Calculated properties

Co$_2$Cu$_5$Al$_5$ (space group #156), substitutional Pt on the Co site (Pt$_{Co}$) (next to 6 Al and 6 Co), 16.7% Pt
functional: WC
density of states N(E) averaged over approximately E$_F$ ± 0.4 eV: 0.516 states/eV per atom
spin polarisation near the Fermi level: -23.62 %
total magnetization of the cell: 4.377 Bohr magnetons
largest local magnetic moment (spin contribution): 0.990 Bohr magnetons

SrZn (space group #62), neutral C in an interstitial position (C$_{i}$), 32-atom cell
functional: PBEsol
density of states N(E) averaged over approximately E$_F$ ± 0.4 eV: 0.814 states/eV per atom

W$_2$MoN$_3$ (space group #5), neutral antisite W on the Mo sublattice (W$_{Mo}$), 36-atom cell
functional: BEEF-vdW
density of states N(E) averaged over approximately E$_F$ ± 0.4 eV: 0.552 states/eV per atom

alpha-Nb$_2$C (space group #62), substitutional W on the Nb site (W$_{Nb}$) (site 2 of 2), 1 in 16
functional: HSE06
density of states N(E) averaged over approximately E$_F$ ± 0.4 eV: 0.232 states/eV per atom

Nb2W2STe7 (space group P3m1), neutral Li interstitial, 36-atom cell
functional: HSE06
density of states N(E) averaged over approximately E$_F$ ± 0.4 eV: 0.344 states/eV per atom

Sc$_4$RhPt$_2$Pd (space group #166), substitutional Zn on the Pt site (Zn$_{Pt}$), 1 in 8
functional: r²SCAN
density of states N(E) averaged over approximately E$_F$ ± 0.4 eV: 0.542 states/eV per atom

Zr$_5$Ta$_3$C$_4$ (space group #8)
functional: r2SCAN+SOC
density of states N(E) averaged over approximately E$_F$ ± 0.4 eV: 0.540 states/eV per atom

Hf$_5$Ga$_2$Sb (space group #69)
functional: PBEsol
density of states N(E) averaged over approximately E$_F$ ± 0.4 eV: 0.960 states/eV per atom